First-principles data

orthorhombic TlCuHfSe3 (Cmcm, orthorhombic) was studied in DFT-r2SCAN, where its vertical energy spacing from the valence band edge to the next band below equals 0.33 eV, its closest approach in energy of the next band to the lowest conduction band in the vicinity of the CBM equals 0.00 eV, its smallest separation ΔE_min to the next band for near-edge hole states equals 0.26 eV, its splitting between the spin-up and spin-down conduction band minima equals 0.00 eV, its depth of the highest opposite-spin valence state below the valence band maximum equals 0.00 eV and its larger of the average electron and hole effective masses equals 0.63 m_e. CaSnI4 (Pmma) was studied in DFT-r2SCAN, where its vertical energy spacing from the valence band edge to the next band below equals 0.37 eV, its closest approach in energy of the next band to the lowest conduction band in the vicinity of the CBM equals 1.34 eV, its smallest separation ΔE_min to the next band for near-edge hole states equals 0.25 eV and its r2SCAN hole effective mass averaged in the layer plane equals 0.49 m_e. Within DFT-r2SCAN, rhombohedral BaIn2W2O8 (R-3m, rhombohedral) is found to have a vertical energy spacing from the valence band edge to the next band below of 2.88 eV, a closest approach in energy of the next band to the lowest conduction band in the vicinity of the CBM of 0.69 eV and a smallest separation ΔE_min to the next band for near-edge hole states of 2.75 eV. rhombohedral tellurium(VI) oxide (R-3c, rhombohedral) was studied in DFT-r2SCAN, where its vertical energy spacing from the valence band edge to the next band below equals 0.10 eV, its minimum vertical separation between the two lowest conduction bands near the CBM equals 4.98 eV, its smallest separation ΔE_min to the next band for near-edge hole states equals 0.00 eV, its splitting between the spin-up and spin-down conduction band minima equals 0.00 eV and its depth of the highest opposite-spin valence state below the valence band maximum equals 0.00 eV. Within r2SCAN+rVV10, cubic perovskite caesium tin bromide (remark: or more) is found to have a vertical energy spacing from the valence band edge to the next band below of 3.00 eV and a smallest separation ΔE_min to the next band for near-edge hole states of 3.00 eV. trigonal Ge2Te3Br4 (P-3m1, trigonal) was studied in DFT-r2SCAN, where its vertical energy spacing from the valence band edge to the next band below equals 0.66 eV, its closest approach in energy of the next band to the lowest conduction band in the vicinity of the CBM equals 0.03 eV, its smallest separation ΔE_min to the next band for near-edge hole states equals 0.31 eV and its r2SCAN-calculated average conduction-band effective mass parallel to the layers equals 0.27 m_e. Within a calculation of effective masses (r2SCAN on HSE06's structure, without spin-orbit coupling), tetragonal CsLaNb2O7 (P4/mmm, tetragonal) is found to have a vertical energy spacing from the valence band edge to the next band below of 0.00 eV, a closest approach in energy of the next band to the lowest conduction band in the vicinity of the CBM of 0.04 eV and a smallest separation ΔE_min to the next band for near-edge hole states of 0.00 eV. orthorhombic CdZnGe2O6 (Pbca, orthorhombic) was studied in DFT-r2SCAN, where its vertical energy spacing from the valence band edge to the next band below equals 0.00 eV, its closest approach in energy of the next band to the lowest conduction band in the vicinity of the CBM equals 0.55 eV, its smallest separation ΔE_min to the next band for near-edge hole states equals 0.00 eV, its splitting between the spin-up and spin-down conduction band minima equals 0.00 eV and its depth of the highest opposite-spin valence state below the valence band maximum equals 0.00 eV. orthorhombic In3P2SCl (Pmn21, orthorhombic) was studied in r2SCAN+rVV10, where its vertical energy spacing from the valence band edge to the next band below equals 0.28 eV, its closest approach in energy of the next band to the lowest conduction band in the vicinity of the CBM equals 0.73 eV, its smallest separation ΔE_min to the next band for near-edge hole states equals 0.19 eV and its average in-plane electron effective mass equals 0.17 m_e. tetragonal CsCrH3 (I4/mcm, tetragonal) was studied in r2SCAN+rVV10, where its vertical energy spacing from the valence band edge to the next band below equals 0.36 eV, its closest approach in energy of the next band to the lowest conduction band in the vicinity of the CBM equals 0.00 eV and its smallest separation ΔE_min to the next band for near-edge hole states equals 0.00 eV. Within DFT-r2SCAN, inverse spinel Mg2SnO4 (Imma) is found to have a vertical energy spacing from the valence band edge to the next band below of 0.04 eV, a closest approach in energy of the next band to the lowest conduction band in the vicinity of the CBM of 2.38 eV and a smallest separation ΔE_min to the next band for near-edge hole states of 0.00 eV. tetragonal LiCa2Ta3O10 (I-4m2, tetragonal) was studied in a calculation of effective masses (r2SCAN on HSE06's structure, without spin-orbit coupling), where its vertical energy spacing from the valence band edge to the next band below equals 0.03 eV, its closest approach in energy of the next band to the lowest conduction band in the vicinity of the CBM equals 0.18 eV and its smallest separation ΔE_min to the next band for near-edge hole states equals 0.00 eV.